| Formula | Space group | System | Theory | Remark | net spin moment [μB/atom] |
|---|---|---|---|---|---|
| KCuGaF6 | C2 | - | LAK | - | 0.1 |
| tetragonal Ir12Co2Ni | I4/m, tetragonal | - | DFT (LDA) | - | 0.2 |
| CoCu7 | P2/m | on the lattice of AgCu7 | DFT-r2SCAN | - | 0.2 |
| tetragonal CoPt4Ge3 | I4/mmm, tetragonal | lattice fixed to that of CoPt4Cu3 | BLYP | - | 0.0 |
| rhombohedral Mn2NiMoO6 | R3, rhombohedral | 8 GPa | DFT-r2SCAN | doubtful | 0.8 |
| tetragonal FeCo2PtN | P4/mmm, tetragonal | (001) plane strained biaxially by +1% | TPSS | - | 1.3 |
| orthorhombic Sr2Fe3O5 | Cmmm, orthorhombic | magnetic moments reversed on every other (001) plane | DFT-HSE06 | - | 0.0 |
| orthorhombic FeAs3O7 | C2221, orthorhombic | - | rMS-RPBEl | not the ground state | 0.1 |
| ZnV2O4 | R3m | spins ferromagnetic | vdW-DF2 | - | 0.6 |
| tetragonal MnRh2In | P4/mmm, tetragonal | (001) plane strained biaxially by -1% | DFT-r2SCAN | - | 1.2 |
| tetragonal V6ON5 | I4/mmm, tetragonal | lattice fixed to that of Nb6ON5 | DFT-PBEsol | - | 0.1 |
| CaCuFeGe2 | I-4m2 | -1.2% biaxial strain in the (001) plane | DFT-r2SCAN | not the ground state | 0.6 |
| orthorhombic Fe2NiB | Pnma, orthorhombic | +4.5% shear deformation between [001] and [100] | DFT-PBEsol | - | 1.0 |
| MoIr3Co2 | P-6m2 | on the lattice of MoCu3Co2 | DFT (LDA) | - | 0.5 |
| orthorhombic Co4SiGe | Pmc21, orthorhombic | - | DFT-r2SCAN | - | 0.5 |
| tetragonal UIr2Ge2 | I4/mmm, tetragonal | (001) plane strained biaxially by +3% | DFT-HSE06 | not the ground state | 0.5 |